Calculated properties

rev-vdW-DF2 predicts that the band of the antisymmetric C-H stretch of CH3 bonded to N (the higher in wavenumber of 2 such; 4 modes per cell) at the reacting site after the step O-H* + SiMe2(NMe2)2 → O-SiMe(NMe2)2* + CH4 on amorphous SiO₂ slab bearing 4.1 OH per square nanometer of surface (simulation cell of 1.5 nm²) (remark: such values missed their lab check in r2SCAN+rVV10; one small patch, and a learned potential made the glass; the product may have lower forms) has a harmonic freq. (intensity-weighted avg.) of 3029 cm⁻¹.
rev-vdW-DF2 predicts that the band of the Sb-H stretch of SbH2 bonded to Si (the lower in wavenumber of 2 such; one mode per cell) at the reacting site after the step SbH3(g) → SbH2* + H* (at the two atoms of one dimer (bare Si and bare Si)) on clean Si(001)-2×1 (2.4 nm² cell) (remark: the product may have lower forms) has a harmonic vibrational frequency of 1763 cm⁻¹.
PBEsol at r2SCAN's lattice gives Mg on Si's site next to interstitial H in β-Si3N4 [P63/m] (charge -1, C1 symmetry, local vibrational mode: the highest of 3 found about its light atoms, mainly a stretch of N-H) (remark: further local modes may be missing; rough, as the stretch pulls hard on its neighbours) a harmonic frequency of 2739 cm⁻¹.
r2SCAN+rVV10 predicts that the band of the rock of CH3 bonded to N (the 3rd highest in wavenumber of 3 such; 6 modes per cell) at the reacting site after the step O-H* + Hf(NMe2)4 → O-Hf(NMe2)3* + HNMe2 on dimerized Ge(100)-(2×1) slab with one Ge–OH and one Ge–H bond per dimer (all Ge–OH on the same side of the row) (simulation cell of 1.3 nm²) (remark: the product may have lower forms) has a harmonic freq. (intensity-weighted avg.) of 1081 cm⁻¹ and a harmonic vibrational frequency upon H-to-D isotopic substitution of 836 cm⁻¹.